Calculated properties

Mn2Fe6GeAs7 (Pm); r2SCAN; density: 7.39 g/cc; decomposition energy (negative if stable): 70 meV atom⁻¹; Fermi-level density of states: 0.42 per eV per atom
FeW7Se15S (Cm); r²SCAN+rVV10; density: 8.63 g/cc; energy of cohesion: 5.00 eV atom⁻¹; Fermi-level density of states: 0.076 per eV per atom
RhZnSb (F-43m); r²SCAN+rVV10; density: 8.69 g/cc; decomposition energy (negative if stable): 122 meV atom⁻¹; energy of cohesion: 3.78 eV atom⁻¹; Fermi-level density of states: 0.48 per eV per atom
ScO(OH) (I4/m); r²SCAN+rVV10; density: 2.72 g/cc; decomposition energy (negative if stable): 66 meV atom⁻¹; energy of cohesion: 5.86 eV atom⁻¹; vs experiment: ScO(OH) (orthorhombic, Cmcm): density 3020 kg/m³
Ca2Th2Ge3 (I213); r2SCAN; density: 6.63 g/cc; decomposition energy (negative if stable): 83 meV atom⁻¹; energy of cohesion: 4.70 eV atom⁻¹; Fermi-level density of states: 0.02 per eV per atom
ScFeSi2 (Pbam); r2SCAN; density: 4.59 g/cc; decomposition energy (negative if stable): 39 meV atom⁻¹; energy of cohesion: 5.07 eV atom⁻¹; Fermi-level density of states: 0.45 per eV per atom; vs experiment: ScFeSi2 (Cmce): density 4.52 g/cm³ (X-ray density, X-ray diffraction)
K2BaGa4Si8Te24 (P422); r²SCAN+rVV10; density: 4.47 g/cc; decomposition energy (negative if stable): 31 meV atom⁻¹; energy of cohesion: 3.31 eV atom⁻¹
Sc3Co4Al (I4/mmm); r2SCAN; density: 5.73 g/cc; decomposition energy (negative if stable): 30 meV atom⁻¹; energy of cohesion: 4.65 eV atom⁻¹; Fermi-level density of states: 0.29 per eV per atom
Zr2Te5 (Pmma); r²SCAN+rVV10; density: 5.85 g/cc; energy of cohesion: 4.33 eV atom⁻¹; Fermi-level density of states: 0.042 per eV per atom
Na8GdGa6Ge5O24(CH4)(BH4) (P2); r2SCAN; density: 3.22 g/cc; decomposition energy (negative if stable): 89 meV atom⁻¹; energy of cohesion: 4.48 eV atom⁻¹
Li8NbO6 (P-1); r2SCAN; density: 3.13 g/cc; decomposition energy (negative if stable): 57 meV atom⁻¹; energy of cohesion: 4.59 eV atom⁻¹
Nb2CBi (P-3m1); r2SCAN; density: 9.27 g/cc; decomposition energy (negative if stable): 60 meV atom⁻¹; energy of cohesion: 6.07 eV atom⁻¹; Fermi-level density of states: 0.44 per eV per atom